DFT results

The Cu_i-Al_Hf associate in monoclinic hafnia (P21/c, no. 14) (charge +1, spin 1/2, about C1 symmetry, nucleus: Cu with 5 O at 1.90 to 2.30 Å, 1 Al at 2.49 Å and 1 Hf at 2.69 Å, part of the defect and with the most spin) was studied in PBEsol on HSE06 geometries, where its net spin on the atom (in its Voronoi cell) equals 0.530 electrons.